Computed values

MnNb$_{2}$Ru in No. 123 was studied in r2SCAN meta-GGA, where its resistivity times mean free path along worst axis equals 17.7 ×10⁻¹⁶ Ω m².
Co$_{2}$LaSn$_{2}$ in No. 12 was studied in r2SCAN meta-GGA, where its resistivity times mean free path along worst axis equals 59.9 ×10⁻¹⁶ Ω m².
Within r2SCAN+rVV10, BaRuSi in No. 63 is found to have a resistivity times mean free path along worst axis of 39.9 ×10⁻¹⁶ Ω m² and a spin polarisation of current of 24 %.
Within r2SCAN meta-GGA, C$_{2}$GaMo$_{4}$Sn in No. 187 is found to have a resistivity times mean free path along worst axis of 20.3 ×10⁻¹⁶ Ω m².
Bi$_{2}$Y in No. 140 was studied in r2SCAN+rVV10, where its resistivity times mean free path along worst axis equals 388 ×10⁻¹⁶ Ω m².
Within r2SCAN meta-GGA, CN$_{2}$Ta$_{6}$ in No. 162 is found to have a resistivity times mean free path along worst axis of 20.6 ×10⁻¹⁶ Ω m².
Within r2SCAN meta-GGA, EuIn$_{2}$Pd in No. 63 is found to have a resistivity times mean free path along worst axis of 18.9 ×10⁻¹⁶ Ω m² and a spin polarisation of current of -17 %.
Within r2SCAN meta-GGA, SbSc$_{5}$Si$_{2}$ in No. 140 is found to have a resistivity times mean free path along worst axis of 36.0 ×10⁻¹⁶ Ω m² and a spin polarisation of current of 2 %.